r²SCAN+rVV10 run on F-terminated bixbyite Y₂O₃(111) (3.1 F nm⁻²), reaction Y(HCOO)* + F* + HCOOH(g) → Y(HCOO)2* + HF(g) at a top Y atom (originally bonded to 3 O and 3 F), 1.94 nm² supercell (remark: not checked against measurements; a state may be metastable) finished: ligand uptake energy (negative = exothermic) = 0.16 eV
rev-vdW-DF2//r²SCAN+rVV10 run on fivefold-coordinated site on ScF₃(100), reaction Sc(SCH3)* + F* + CH3SH(g) → Sc(SCH3)2* + HF(g) at a top Sc atom (originally bonded to 5 F), 1.62 nm² supercell (remark: not checked against measurements; a state may be metastable; includes a rearrangement of the surface) finished: ligand uptake energy (negative = exothermic) = 0.92 eV
RPBE//r²SCAN+rVV10 run on α-AlF3(01-12) at its sixfold site, reaction Al(CH3)* + F* + Al(CH3)3(g) → Al(CH3)2* + AlF(CH3)2(g) at a top Al atom (originally bonded to 6 F), 1.92 nm² cell (remark: not checked against measurements) finished: ligand uptake energy (negative = exothermic) = 0.79 eV
r²SCAN+rVV10 run on NiF2(110), reaction Ni* + NH3(g) → Ni(NH3)* at a top Ni atom (originally bonded to 5 F), 1.20 nm² cell (remark: not checked against measurements) finished: ligand uptake energy (negative = exothermic) = -1.85 eV
ωB97M-V//r²SCAN+rVV10 run on SrF₂(111) facet, reaction Sr* + F* + CF3COOH(g) → Sr(CF3COO)* + HF(g) at a top Sr atom (originally bonded to 7 F), 1.29 nm² supercell (remark: not checked against measurements) finished: ligand uptake energy (negative = exothermic) = -0.15 eV
r²SCAN+rVV10 run on fluorinated bixbyite In2O3(111), with 3.4 F per nm², reaction In(N2H4)* + N2H4(g) → In(N2H4)2* at a top In atom (originally bonded to 3 O and 3 F), 1.78 nm² cell (remark: not checked against measurements; a state may be metastable) finished: ligand uptake energy (negative = exothermic) = 0.26 eV
RPBE//r²SCAN+rVV10 run on adsorbate-free MgO(100), reaction MgCl2* + THF(g) → MgCl2(THF)* at a top Mg atom (originally bonded to 5 O), 1.41 nm² supercell (remark: not checked against measurements; a state may be metastable) finished: ligand uptake energy (negative = exothermic) = -0.08 eV
r²SCAN+rVV10 run on fivefold-coordinated site on FeF₃(011̄2), reaction Fe* + F* + SiBr4(g) → FeBr* + SiFBr3(g) at a top Fe atom (originally bonded to 5 F), 1.33 nm² supercell (remark: not checked against measurements; a state may be metastable) finished: ligand uptake energy (negative = exothermic) = -0.82 eV
HSE06-D3(BJ)//r²SCAN+rVV10 run on GaF3(01-12) with one added GaF3 unit, reaction Ga* + F* + Si(CH3)3(OCH3)(g) → Ga(OCH3)* + SiF(CH3)3(g) at the added Ga atom (originally bonded to 6 F), 2.01 nm² cell (remark: not checked against measurements; a state may be metastable) finished: ligand uptake energy (negative = exothermic) = -0.93 eV
RPBE//r²SCAN+rVV10 run on CoCl₂(101̄4) carrying one additional CoCl₂ formula unit, reaction Co* + DME(g) → Co(DME)* (DME = 1,2-dimethoxyethane) at the added Co atom (originally bonded to 4 Cl), 1.49 nm² supercell (remark: not checked against measurements; its electronic state is in doubt) finished: ligand uptake energy (negative = exothermic) = -0.28 eV
RPBE//r²SCAN+rVV10 run on GaN(0001) with three F for every four top Ga atoms, reaction Ga(NMe2)2* + F* + HNMe2(g) → Ga(NMe2)3* + HF(g) at a top Ga atom (originally bonded to 3 N and 3 F), 1.40 nm² supercell (remark: not checked against measurements; a state may be metastable; includes a rearrangement of the surface; the polar slab has an unscreened field) finished: ligand uptake energy (negative = exothermic) = 2.46 eV
HSE06-D3(BJ)//r²SCAN+rVV10 run on BaF₂(111) facet, reaction Ba* + F* + CH3OH(g) → Ba(OCH3)* + HF(g) at a top Ba atom (originally bonded to 7 F), 1.48 nm² supercell (remark: not checked against measurements) finished: ligand uptake energy (negative = exothermic) = 0.81 eV